[DD-PBE0 + transition-state theory with r²SCAN prefactors] O-site vacancy in a low-density amorphous InGaZnO4 model (5.24 g/cm³), structure 1, 168 atoms per cell (remark: a learned potential made the glass; not checked against measurements; corrected for the glass's own relaxation): log10 D_eff [cm²/s] (T = 100 °C, EF = CBM, trapping at q = 0) = -39.9, log10 D_eff [cm²/s] (T = 200 °C, EF = CBM, trapping at q = 0) = -31.6, log10 D_eff [cm²/s] (T = 300 °C, EF = CBM, trapping at q = 0) = -26.3, log10 D_eff [cm²/s] (T = 400 °C, EF = CBM, trapping at q = 0) = -22.6